K2NaSbO4(100) [I-4, No. 82], 9.2 Å film | HISS+SOC (remark: doubtful: it includes the strain energy of another functional's geometry) | surface energy: 0.35 J/m2
MgAs2P2 [P21/c] | r2SCAN+rVV10 | hole mass (harmonic mean over directions): 0.297 m_e | median energy of the optical transitions: 4.343 eV
SnGe3S2Te2 [Pm, No. 6], sulfur-site selenium (5-fold site), 1 in 8 | LDA (remark: doubtful: it includes the strain energy of another functional's geometry) | substitution energy: 0.21 eV
MgRh2NiN [P4/mmm] | SOGGA11 | density of states within about 0.4 eV of the Fermi level: 0.780 states/eV per atom
Ca2MnBr6 [C2/m, No. 12] | HSE06 (remark: doubtful) | mean electron mass: 1.23 m_e
Rb2PtAs2 [C2/c], neutral Li interstitial, 30-atom cell | r2SCAN | net spin moment of the cell: 1 μB | largest spin moment on one atom: 0.153 μB
La2Sc2Bi2P [I4/mmm] | PET-MAD-S 1.6 (machine-learned potential) | bulk modulus: 59 GPa
BaRh2Zn(11-20) [R-3m, No. 166], 6.6 Å film | PBEsol | surface energy: 1.20 J/m2
W3Ag(010) [Immm, No. 71], 6.6 Å film | r2SCAN | density of states within about 0.2 eV of the Fermi level: 0.922 states/eV per atom
Be2Zn3SSe4 [I-4m2], (100) surface, 7.6 Å film | r2SCAN+rVV10 | calculated smallest direct gap: 2.721 eV
Cs2NiCl5(100) [I4mm, No. 107], 10.8 Å film | r2SCAN+rVV10 | largest spin moment on one atom: 0.862 μB
YScIrZn [F-43m] | HSE06 | density of states within about 0.2 eV of the Fermi level: 0.467 states/eV per atom | mean Fermi velocity: 6.552 10⁵ m/s
Ta6VFe [I4/mmm], (100) surface, 11.2 Å film | GAM | work function: 4.53 eV
In5P2As3 [C2] | HLE16 | mean electron mass: 0.04 m_e
CoNi2Al2, thin (001)-oriented layer, about 7 Å thick (on the ordered crystal's own axes) | PBEsol | lattice constant a: 2.797 Å | mean distance to the nearest neighbour: 2.416 Å | height between the outermost atoms: 5.663 Å
Ni3Si [Pm-3m], Zn substituting for Ni, 1 in 24 | PBEsol | density of states within about 0.4 eV of the Fermi level: 0.474 states/eV per atom
Sr5Se4Te [I4/m], (001) surface, 6.3 Å film | HSE06 | surface energy: 0.32 J/m2
PtNi2Cu3Al6 [I4mm, No. 107] | rVV10 (remark: doubtful: it includes the strain energy of another functional's geometry) | energy of formation: -0.45 eV/atom
Zr4IrGa [I422], neutral B interstitial, 24-atom cell | PBEsol | density of states within about 0.4 eV of the Fermi level: 0.981 states/eV per atom
tialite (Al2TiO5), titanium-site ruthenium, 1 in 6 | LDA (remark: doubtful: it includes the strain energy of another functional's geometry) | substitution energy: 7.80 eV
Mo3Al8 [C2/m], V substituting for Mo (11-fold site), 1 in 9 | mBEEF | density of states within about 0.4 eV of the Fermi level: 0.257 states/eV per atom
AlSiSe [C2/m, No. 12] | rev-vdW-DF2 | bulk modulus: 38 GPa
β-Nb2C(11-20), 5.4 Å film | HISS | density of states within about 0.2 eV of the Fermi level: 0.475 states/eV per atom
HfZr4CN4 [Imm2, No. 44] | PBEsol | elastic Debye temperature: 640.9 K